* monoclinic LiGeTaO5 [C2/c, No. 15]: HSE06 hybrid DFT theoretical band gap 5.50 eV
* Rb4OSe [Fddd]: HSE06 hybrid DFT theoretical band gap 2.40 eV
* orthorhombic Sm4GaSbS9 [Aea2, No. 41]: HSE06 hybrid DFT (remark: 4f levels left out) theoretical band gap 3.08 eV [experiment: band gap = 2.23 eV (orthorhombic)]
* orthorhombic BaCoN3 [Cmcm, No. 63]: HSE06 hybrid DFT theoretical band gap 0.00 eV
* orthorhombic Ba2Mg5In5 [Pmmm, No. 47]: r2SCAN meta-GGA theoretical band gap 0.00 eV
* tetragonal Sr2HfNbO6 [P4/mmm, No. 123]: HSE06 hybrid DFT theoretical band gap 0.00 eV
* Rb3VSe4 [I-43m]: HSE06 hybrid DFT theoretical band gap 2.11 eV
* hexagonal V3MoS6 [P6322, No. 182]: HSE06 hybrid DFT theoretical band gap 0.63 eV
* Na2PbNpS4 [P2/m]: r2SCAN meta-GGA theoretical band gap 0.87 eV
* tetragonal KLiHgTe2 [I-4m2, No. 119]: r2SCAN+rVV10 theoretical band gap 0.99 eV
* monoclinic CuBrCl [Cm, No. 8]: r2SCAN+rVV10 theoretical band gap 0.91 eV
* orthorhombic K3AgGe4 [Pmmn, No. 59]: HSE06 hybrid DFT theoretical band gap 1.30 eV
* monoclinic Ra2Cu(OH)6 [P21/c, No. 14]: HSE06 hybrid DFT theoretical band gap 4.16 eV
* monoclinic Y6N3SeS2 [C2/m, No. 12]: r2SCAN meta-GGA theoretical band gap 0.00 eV
* rhombohedral Rb3NaCe3Se8 [R-3m, No. 166]: r2SCAN+rVV10 theoretical band gap 0.83 eV
* rhombohedral Ni3ZnGa3 [R-3m, No. 166]: r2SCAN meta-GGA theoretical band gap 0.00 eV